DFT results

PBE0-D3(BJ)//ωB97X-D3(BJ) run on gaseous AgO⁻, triplet, anion of: silver monoxide (remark: the singlet is spin-contaminated, so the true gap is probably about twice this) finished: singlet–triplet splitting ΔE_ST (singlet minus triplet, no ZPE) = 0.10 eV
ωB97M-V//ωB97X-D3(BJ) run on gaseous NiOI⁻, triplet, anion of: iodooxonickel (remark: the singlet is spin-contaminated, so the true gap is probably about twice this) finished: singlet–triplet splitting ΔE_ST (singlet minus triplet, no ZPE) = 0.50 eV
PBE0-D3(BJ)//ωB97X-D3(BJ) run on gaseous MoCl3(OiPr), name: trichloro(isopropoxo)molybdenum (remark: the singlet is spin-contaminated, so the true gap is probably about twice this) finished: singlet–triplet splitting ΔE_ST (singlet minus triplet, no ZPE) = 0.34 eV
ωB97M-V//ωB97X-D3(BJ) run on gaseous Rh(O)H, name: hydridooxorhodium (remark: the singlet is spin-contaminated, so the true gap is probably about twice this) finished: singlet–triplet splitting ΔE_ST (singlet minus triplet, no ZPE) = 0.28 eV
B2GP-PLYP-D3(BJ)//ωB97X-D3(BJ) run on gaseous TiCp(OH)2⁻, triplet, anion of: (cyclopentadienyl)dihydroxotitanium (remark: the singlet is spin-contaminated, so the true gap may differ much; a ground state's spin is unsure) finished: singlet–triplet splitting ΔE_ST (singlet minus triplet, no ZPE) = 0.15 eV
ωB97M-V//ωB97X-D3(BJ) run on gaseous Mo(EtCp)(CO)⁻, triplet, anion of: carbonyl(ethylcyclopentadienyl)molybdenum (remark: the singlet is spin-contaminated, so the true gap may differ much; a ground state's spin is unsure) finished: singlet–triplet splitting ΔE_ST (singlet minus triplet, no ZPE) = 0.03 eV
PBE0-D3(BJ)//ωB97X-D3(BJ) run on gaseous PdO(OH)⁺, triplet, cation of: hydroxooxopalladium (remark: the singlet is spin-contaminated, so the true gap may differ much) finished: singlet–triplet splitting ΔE_ST (singlet minus triplet, no ZPE) = 0.19 eV
B2GP-PLYP-D3(BJ)//ωB97X-D3(BJ) run on gaseous MoF4Cl⁻, triplet, anion of: chlorotetrafluoromolybdenum (remark: the singlet is spin-contaminated, so the true gap is probably about twice this) finished: singlet–triplet splitting ΔE_ST (singlet minus triplet, no ZPE) = 0.42 eV